Within r²SCAN, TaV2Co5 (space group I4/mmm, no. 139) is found to have a position of the reflectivity dip of 530 nm and a R at the reflectance dip of 53 %.